{"formula": "a single Bi adatom at an A step (with a square microfacet) of Ir(111)", "xc": "transition-state theory on RPBE with r2SCAN+rVV10's prefactor", "remark": "the same calculation in r2SCAN+rVV10 missed its lab check on barriers", "edge-diffusion jump rate per path along the base of the step at 25 °C [s⁻¹]": 910, "edge-diffusion jump rate per path along the base of the step at 100 °C [s⁻¹]": 69000, "edge-diffusion jump rate per path along the base of the step at 250 °C [s⁻¹]": 9.7e+06, "edge-diffusion jump rate per path along the base of the step at 400 °C [s⁻¹]": 1.5e+08}
{"formula": "argutite (germania)", "case": "Cl on the O site, charge +1", "xc": "r2SCAN + T-matrix", "remark": "not checked against measurements; the defect's scattering is probably a little low; a charged defect's resonance can depend on the cell's size; rough, as an atom is too loosely held to be harmonic", "lowest resonant phonon-scattering frequency, sharp or broad, from the scattering phase shifts [THz]": 2.1}
{"formula": "perovskite-type BaZrO₃ in which scandium replaces 1 of the zirconium atoms and fluorine replaces 1 of the oxygen atoms in 8 formula units", "case": "lowest arrangement found, stress-free, space group Pm", "xc": "DD-PBE0 on r2SCAN+rVV10 geometries", "remark": "not checked against measurements; its symmetry isn't settled", "calculated band gap [eV]": 5.04}
{"formula": "reactant complex (RC) of the protolysis MoOF₄(g) + H₂O₂(g) → MoO(OOH)F₃(g) + HF(g)", "case": "singlet", "xc": "PBE0-D3(BJ)//ωB97X-D3(BJ)", "remark": "not checked against measurements", "enthalpy at 298 K with respect to the infinitely separated reactants [kJ/mol]": -53.7}
{"formula": "diamond cubic Si", "sg": "Fd-3m", "case": "Au on Si's site next to interstitial Fe, charge -1, spin 2, about Cs symmetry, nucleus: Si with 4 Si at 2.33 to 2.36 Å, 4.74 Å from the atom with the most spin, mean of 2 alike", "xc": "r2SCAN on HSE06 geometries", "remark": "the ground state is unsure", "Voronoi atomic spin population ρ [electrons]": 0.049}
{"formula": "the gas-phase dissociative electron attachment e⁻ + VHEt3 → VEt3 + H⁻", "xc": "CCSD(T)//ωB97X-D3(BJ)", "remark": "not checked against measurements; some of this molecule's thresholds have a large triples correction", "thermochemical threshold E_th(0 K) [eV]": 1.54}
{"formula": "Ga-Zn-O in the amorphous phase (Ga:Zn at. ratio 2:1)", "case": "O atom (bonded to 3 Ga; 3.63 Å from the defect) at interstitial H (charge +1; as a hydroxyl; nearest metals Ga at 2.4 Å, Ga at 2.6 Å, Zn at 2.6 Å, Ga at 2.6 Å and Zn at 3.2 Å)", "xc": "DFT-r2SCAN", "remark": "not checked against measurements; a learned potential made the glass; without the cell's charged background, about 0.2 eV higher per unit of positive charge; with the core hole its sign may differ", "O 1s BE shift (initial state only) vs. mean O BE of the defect-free film [eV]": 0.17, "O 1s binding energy shift in the initial-state approximation, relative to the same atom without the defect [eV]": 0.19}
{"formula": "monoclinic zirconium dioxide", "case": "complex of N on the O site and N on the O site, charge +3, spin 1/2, on the O site with 3 Zr at a mean 2.09 Å and the O site with 3 Zr at a mean 2.09 Å, about C1 symmetry, nucleus: N with 1 N at 1.18 Å and 3 Zr at 2.36 to 2.86 Å, part of the defect and with the most spin, mean of 2 alike", "xc": "DFT-HSE06", "p-orbital spin population in the atom's PAW sphere [electrons]": 0.239}
{"formula": "chlorinated α-Al2O3(0001), with 5.1 terminal Cl and 5.1 bridging OH per nm²", "case": "surface O atom (bonded to 3 Al, and to Al of the adsorbate; 2.6 Å below the adsorbate-free surface's top heavy atom; one of 2 alike) beside the adsorbed product of the step O-H* + AlMe2(OiPr) → O-AlMe(OiPr)* + CH4, coverage 0.73 per nm²", "xc": "PBEsol ΔSCF on r2SCAN+rVV10 geometries", "remark": "its lab check passed, but had no case like this; the product may have lower forms", "O 1s core-level binding energy (CLBE, from the surface's pre-adsorption vacuum level, aligned to one measured peak) [eV]": 538.65, "O 1s binding energy shift relative to the substrate peak [eV]": 0.60}
{"formula": "cleavage of the In–N bond by aqueous OH⁻ in the InCl₂(H₂O)-NHIn(OH)₂(H₂O) cluster model of InN", "case": "3 further explicit waters, etchant at 1 mol/L, hydrolysis", "xc": "r2SCAN-D4/SMD//B3LYP-D4", "remark": "this method missed its lab check; the metal has fewer neighbors than in many solids, so may react far more easily than its film; the metal may hold too few waters; ωB97M-V's barriers on metals are below measured ones; forms with a further bridge, which can be much lower, were left out", "Gibbs free energy barrier at 25 °C (largest rise from the reactants or any preceding minimum) [kJ/mol]": 55.8, "log10(k_Eyring/s⁻¹) per bond at 25 °C with 1 mol/L etchant": 3.0}
{"formula": "In-Zn-O in the amorphous phase (In:Zn at. ratio 1:5)", "case": "Zn atom (neighbours O at 1.89, 1.90 and 1.91 Å; nearest metal Zn at 2.85 Å; 3.72 Å from the defect) at an O vacancy (charge +2; the missing O was bonded to 1 In and 3 Zn; nearest metals Zn at 1.7 Å, Zn at 1.9 Å, Zn at 2.5 Å, In at 2.7 Å and Zn at 3.3 Å)", "xc": "LAK on r2SCAN geometries", "remark": "such values missed their lab check; a learned potential made the glass; includes a lasting rearrangement of the glass", "zinc-67 quadrupolar coupling C_Q [MHz]": 52.7, "quadrupolar asymmetry": 0.11}
{"formula": "gas-phase dissociation AlCl(NMe2)2 → Al(NMe2)2 + Cl", "xc": "CCSD(T)//ωB97X-D3(BJ)", "remark": "not checked against measurements", "bond strength (BDE, 0 K) [eV]": 5.24}
{"formula": "amorphous phase of Hf₂Si₂O₅N₂", "case": "reaction Si-O + HCl → Si-Cl + H-O of one molecule with one Si-O bond, lowest found in a search over such bonds", "xc": "r2SCAN on r2SCAN+rVV10 geometries", "remark": "barely checked against measurements; a learned potential made the glass; probably about 0.2 eV too low, to judge by coupled cluster on molecules; the search is unsure in glasses with a metal; the molecule may have easier ways to react; the attacked bond doesn't fully break; a higher saddle may lie on the way", "transition-state energy relative to the gas-phase molecule and pristine glass [eV]": 0.89}
{"formula": "clean GaAs(001)-c(4×4)β", "case": "reaction GeH4(g) → GeH3* + H* (dissociative adsorption) at the two atoms of one dimer (bare As and bare As), the dimer is the middle one of its block, 1.28 nm² cell", "xc": "r2SCAN+rVV10", "d(Ge–As) at the TS (bond formed) [Å]": 2.62, "d(H–As) at the TS (bond formed) [Å]": 1.76, "transition-state interatomic distance of the Ge–H bond broken in the reaction [Å]": 2.05, "lower bound on the imaginary vibrational wavenumber of the transition state [cm-1]": 403}
{"formula": "diffusion of the pair of substitutional Ta and a vacancy on Ti sites along the (011) twin boundary in C54 TiSi2", "case": "with a the shortest axis and c the longest", "xc": "DFT-r2SCAN", "remark": "not checked against measurements; a path might leave an antisite behind", "E_m along [100] [eV]": 5.00, "migration barrier along the easiest direction, referenced to bulk [eV]": -0.85, "migration barrier in the easiest direction minus the bulk's, plus the segregation energy [eV]": -1.24}
{"formula": "oxygen vacancy with an added nitrogen atom near the interface of Al₂O₃ deposited on Al₀.₂₅Ga₀.₇₅N(0001)", "case": "0.8 Å into the amorphous Al2O3 from interface 1, the Ga face, (0001), of Al0.25Ga0.75N against Al2O3", "xc": "TASK", "remark": "one site in one model; the glass itself may hold the carrier; the same calculation in HSE06 missed its lab check", "+1/0 CTL relative to the Al₀.₂₅Ga₀.₇₅N VBM [eV]": 0.57}